- tetragonal KNa2SbO4 (space group I-42m), keeping the RbNa2SbO4 lattice: hybrid DFT (HSE06) theoretical E_g (direct) 4.427 eV